AlN (aluminum nitride), Sb substitutional on N (Sb_N), charge +3, spin 3/2, about C3v symmetry | r2SCAN on HSE06 geometries (remark: the ground state is unsure) | total aluminum spin population: 0.47 electrons | total nitrogen spin population: 1.25 electrons | total antimony spin population: 1.28 electrons
θ-alumina [C2/m], Hf–Hf complex (Hf_Al–Hf_Al), charge +1, spin 1/2, on the Al site with 6 O at a mean 1.93 Å and the Al site with 6 O at a mean 1.93 Å, about Cs symmetry | DD-PBE0 on HSE06 geometries | total aluminum spin population: 0.02 electrons | total hafnium spin population: 0.69 electrons | total oxygen spin population: 0.28 electrons